Crystal, Symmetry, Case, Functional, Result
In2Si2O7, C2/m, on the lattice of In2Ge2O7, GGA-PBE, average nearest-neighbor distance 1.769 Å; average Si-site bond length (4 nearest neighbors) 1.671 Å
Ge₄SSe₂Te, No. 6, "+2% strain along the [100] axis, no transverse cell relaxation", rev-vdW-DF2, average nearest-neighbor distance 2.558 Å; d_min(S–first shell) 2.412 Å; largest S–ligand distance in the first coordination shell 2.518 Å